bare diamond(100), with symmetric dimers (2×1), surface C atom (bonded to H and 3 C; 0.1 Å above the adsorbate-free surface's top heavy atom) beside reacted SiH4 (split into SiH3 (on C) and H (on C)), adsorption density 0.99 nm⁻² | r2SCAN on r2SCAN+rVV10 geometries (remark: other products may be lower) | Bader charge of C (ground state): 0.02 e | Bader charge of C (with the core hole, counting its charge): -0.95 e
pristine molybdenum (110) substrate, C atom (bonded to 2 H, N and C) of intact adsorbed HNEtMe, adsorption density 0.89 nm⁻² | r2SCAN on r2SCAN+rVV10 geometries | Bader charge of C (ground state): 0.36 e | Bader charge of C (with the core hole, counting its charge): -0.78 e | adsorbate's gain of Bader electrons with the core hole (which overstates the charge transfer): 0.40
silicon (100) surface in the 2×1 reconstruction with one fluorine atom bonded to each dimer atom, C atom (in C2H6N; bonded to 3 H and N; one of 2 alike) of reacted Ta(NMe2)5 (split into C8H24FN4Ta (with F from the slab, with no bond to the surface) and C2H6N (on Si)), adsorption density 0.85 nm⁻² | r2SCAN on r2SCAN+rVV10 geometries (remark: other products may be lower) | Bader charge of C (ground state): 0.40 e | Bader charge of C (with the core hole, counting its charge): -0.76 e | adsorbate's gain of Bader electrons with the core hole (which overstates the charge transfer): 0.15 | range of the initial-state C 1s shifts over the like atoms (highest less lowest): 0.24 eV
pristine ruthenium (0001) substrate, C atom (bonded to 2 H, N and C; one of 8 alike) of intact adsorbed Hf(NEt2)4, adsorption density 0.63 nm⁻² | r2SCAN on r2SCAN+rVV10 geometries | Bader charge of C (ground state): 0.30 e | Bader charge of C (with the core hole, counting its charge): -0.78 e | adsorbate's gain of Bader electrons with the core hole (which overstates the charge transfer): 0.57 | range of the initial-state C 1s shifts over the like atoms (highest less lowest): 0.66 eV
am-Al2O3 with a surface OH concentration of 7.2 per nm², C atom (in a molecule with no bond to the surface; bonded to O and Ru; one of 3 alike) of intact adsorbed tricarbonyl(2,3-dimethylbutadiene)ruthenium, adsorption density 0.90 nm⁻² | r2SCAN on r2SCAN+rVV10 geometries (remark: one small patch, and a learned potential made the glass; the surface is metastable, as it has a lower form) | Bader charge of C (ground state): 0.99 e | Bader charge of C (with the core hole, counting its charge): 0.42 e | adsorbate's gain of Bader electrons with the core hole (which overstates the charge transfer): 0.07 | range of the initial-state C 1s shifts over the like atoms (highest less lowest): 0.24 eV
clean Ge(100)-p(2×2) with buckled dimers, C atom (bonded to 2 F and C, and to Ge of the surface; C-F 1.36 to 1.37 Å, C-C 1.50 Å, C-surface Ge 2.03 Å) of intact adsorbed hexafluorobutadiene, adsorption density 0.78 nm⁻² | r2SCAN on r2SCAN+rVV10 geometries | Bader charge of C (ground state): 0.97 e | Bader charge of C (with the core hole, counting its charge): 0.18 e | adsorbate's gain of Bader electrons with the core hole (which overstates the charge transfer): 0.53
divanadium nitride (space group P-31m), C interstitial defect (C_i), another low-energy site, C takes the site of one N and kicks it out, C with 6 V neighbors and 0.02 Å from the nearest ideal N site, host N off-lattice | DFT (r2SCAN) | Bader charge of C: -1.86 e | Bader volume of C: 10.5 Å³
pristine copper (111) substrate, C atom (bonded to 3 H and N; one of 6 alike) of intact adsorbed Sb(NMe2)3, adsorption density 1.14 nm⁻² | r2SCAN on r2SCAN+rVV10 geometries | Bader charge of C (ground state): 0.32 e | Bader charge of C (with the core hole, counting its charge): -0.77 e | adsorbate's gain of Bader electrons with the core hole (which overstates the charge transfer): 0.61 | range of the initial-state C 1s shifts over the like atoms (highest less lowest): 0.23 eV
amorphous Ta2O5 with 4.7 OH per nm², C atom (bonded to 3 H and C) of intact adsorbed EtOH, coverage 0.79 per nm² | r2SCAN on r2SCAN+rVV10 geometries (remark: one small patch, and a learned potential made the glass; the surface is metastable, as it has a lower form) | Bader charge of C (ground state): 0.01 e | Bader charge of C (with the core hole, counting its charge): -1.11 e | adsorbate's gain of Bader electrons with the core hole (which overstates the charge transfer): 0.09
clean NiSi(010) (Pnma setting, b the shortest axis), C atom (bonded to 3 H and C; one of 2 alike) of intact adsorbed SiH3(NEt2), adsorption density 0.89 nm⁻² | r2SCAN on r2SCAN+rVV10 geometries (remark: the thin slab distorts; the surface is metastable, as it has a lower form) | Bader charge of C (ground state): -0.02 e | Bader charge of C (with the core hole, counting its charge): -1.11 e | adsorbate's gain of Bader electrons with the core hole (which overstates the charge transfer): 0.42 | range of the initial-state C 1s shifts over the like atoms (highest less lowest): 0.18 eV
hydroxylated hexagonal La2O3(0001), with 10.0 OH per nm², C atom (in C6H16N2Zr; bonded to 3 H and C; one of 2 alike) of the adsorbed product of the step O-H* + O-Zr(NEtMe)3* → (O)2Zr(NEtMe)2* + HNEtMe (earlier: Zr(NEtMe)4 binds at O-H and loses NEtMe as HNEtMe), coverage 0.83 per nm² | r2SCAN on r2SCAN+rVV10 geometries (remark: one of several forms of this termination; the surface is metastable, as it has a lower form; the product may have lower forms) | Bader charge of C (ground state): 0.03 e | range of the initial-state C 1s shifts over the like atoms (highest less lowest): 0.30 eV
excess carbon atom in a-Ti35Al15N50, in one cell, at the highest saddle of the easiest endless path, with nearby atoms N 1.81, Ti 2.00, Ti 2.02, Ti 2.06, Ti 2.19, Ti 2.24 Å away | DFT (r2SCAN) (remark: a learned potential made the glass) | Bader charge of C: -1.24 e | rough partial volume of C: 5.1 Å³ | change in the cell's magnetic moment on adding C: -1.34 μB | largest displacement of a host atom (one of N): 1.40 Å
amorphous HfO2 with 6.7 F per nm², C atom (bonded to 3 H and Al; C-Al 1.93 Å) of intact adsorbed AlMe2Cl, coverage 0.84 per nm² | r2SCAN on r2SCAN+rVV10 geometries (remark: one small patch, and a learned potential made the glass; the surface is metastable, as it has a lower form) | Bader charge of C (ground state): -0.73 e | Bader charge of C (with the core hole, counting its charge): -1.39 e | adsorbate's gain of Bader electrons with the core hole (which overstates the charge transfer): 0.10
bare cubic TaN(100), distorted, C atom (bonded to 2 F and C, and to Ta of the surface; C-F 1.38 to 1.42 Å, C-C 1.53 Å, C-surface Ta 2.27 Å) of intact adsorbed hexafluorobutadiene, coverage 0.65 per nm² | r2SCAN on r2SCAN+rVV10 geometries (remark: the thin slab distorts; the surface is metastable, as it has a lower form; at best metastable, as a reacted form is lower) | Bader charge of C (ground state): 0.83 e | Bader charge of C (with the core hole, counting its charge): 0.16 e | adsorbate's gain of Bader electrons with the core hole (which overstates the charge transfer): 0.68
bare (110) face of GaAs, C atom (in C4H10Ga; bonded to 2 H, C and Ga; one of 2 alike) of reacted GaEt3 (split into C4H10Ga (on As) and C2H5 (on Ga)), adsorption density 0.74 nm⁻² | r2SCAN on r2SCAN+rVV10 geometries (remark: other products may be lower) | Bader charge of C (ground state): -0.33 e | Bader charge of C (with the core hole, counting its charge): -1.15 e | adsorbate's gain of Bader electrons with the core hole (which overstates the charge transfer): 0.31 | range of the initial-state C 1s shifts over the like atoms (highest less lowest): 0.30 eV
hydroxylated monoclinic ZrO2(-111) surface (4.5 bridging OH/nm²), C atom (bonded to 3 H and N; one of 2 alike) of intact adsorbed HNMe2, adsorption density 0.75 nm⁻² | r2SCAN on r2SCAN+rVV10 geometries | Bader charge of C (ground state): 0.26 e | Bader charge of C (with the core hole, counting its charge): -0.81 e | adsorbate's gain of Bader electrons with the core hole (which overstates the charge transfer): 0.12 | range of the initial-state C 1s shifts over the like atoms (highest less lowest): 0.06 eV
am-SiO2 with a surface OH concentration of 4.1 per nm², C atom (in C2H5OSb; bonded to 3 H and C) of the adsorbed product of the step O-H* + O-Sb(OEt)2* → (O)2Sb(OEt)* + EtOH (earlier: Sb(OEt)3 binds at O-H and loses OEt as EtOH), adsorption density 0.69 nm⁻² | r2SCAN on r2SCAN+rVV10 geometries (remark: one small patch, and a learned potential made the glass; the surface is metastable, as it has a lower form; the product may have lower forms) | Bader charge of C (ground state): 0.02 e
bare GaN(10-10), C atom (bonded to 3 H and Si; one of 3 alike) of intact adsorbed SiMe3Cl, coverage 1.01 per nm² | r2SCAN on r2SCAN+rVV10 geometries (remark: at best metastable, as a reacted form is lower) | Bader charge of C (ground state): -0.83 e | Bader charge of C (with the core hole, counting its charge): -1.44 e | adsorbate's gain of Bader electrons with the core hole (which overstates the charge transfer): 0.10 | range of the initial-state C 1s shifts over the like atoms (highest less lowest): 0.31 eV
In2O3(111) (bixbyite, hydroxylated, bridging OH: 3.4 nm⁻²), C atom (in CH4InO; bonded to 3 H and In) of the adsorbed product of the step O-InMe2* + H2O → O-InMe(OH)* + CH4 (earlier: InMe3 binds at O-H and loses Me as CH4), adsorption density 0.56 nm⁻² | r2SCAN on r2SCAN+rVV10 geometries (remark: the product may have lower forms) | Bader charge of C (ground state): -0.36 e | Bader charge of C (with the core hole, counting its charge): -1.19 e | adsorbate's gain of Bader electrons with the core hole (which overstates the charge transfer): 0.20
bare (100) face of TiN, C atom (bonded to 2 H and 2 F) of intact adsorbed CH2F2, adsorption density 0.86 nm⁻² | r2SCAN on r2SCAN+rVV10 geometries | Bader charge of C (ground state): 1.13 e
bare (11-20) face of 4H-SiC, surface C atom (bonded to 3 Si, and to C of the adsorbate; 0.1 Å above the adsorbate-free surface's top heavy atom) beside intact adsorbed acetic acid, adsorption density 0.93 nm⁻² | r2SCAN on r2SCAN+rVV10 geometries (remark: at best metastable, as a reacted form is lower) | Bader charge of C (ground state): -2.05 e | Bader charge of C (with the core hole, counting its charge): -1.98 e
pristine aluminum (111) substrate, C atom (in C4H10AlO; bonded to 3 H and C; one of 2 alike) of the adsorbed product of the step AlMe2(OiPr) → AlMe(OiPr)* + Me*, adsorption density 0.91 nm⁻² | r2SCAN on r2SCAN+rVV10 geometries (remark: the product may have lower forms; the hole is probably overscreened in this small cell) | Bader charge of C (with the core hole, counting its charge): -1.10 e | adsorbate's gain of Bader electrons with the core hole (which overstates the charge transfer): 0.68